DFT results

Boltzmann equation in PET-MAD, on a structure that the potential relaxed and DFT didn't gives Hg2ZnTe2Br2 (I212121) (temperature: 300) an average κ_L at 300 K (MLIP, BTE) of 0.28 W/(m·K), a κ_L along the highest-κ_L direction (BTE, MLIP, 300 K) of 0.30 W/(m·K), a Boltzmann-transport lattice thermal conductivity κ_l along the poorest-conducting direction at 300 K from a machine-learned force field of 0.25 W/(m·K), an anisotropy factor κ_lat(max)/κ_lat(min) at T = 300 K from the BTE with MLIP force constants of 1.18, an isotropic average of κ_l at 300 K in the absence of isotopic disorder (MLFF-based Boltzmann transport calculation) of 0.28 W/(m·K) and a phonon ⟨Γ/ω⟩ at 300 K (MLIP, BTE) of 5.1 %.
PBEsol, from the Fermi surface gives Th4Si3Te2 (P-3m1) an average Drude plasma frequency of 3.47 eV.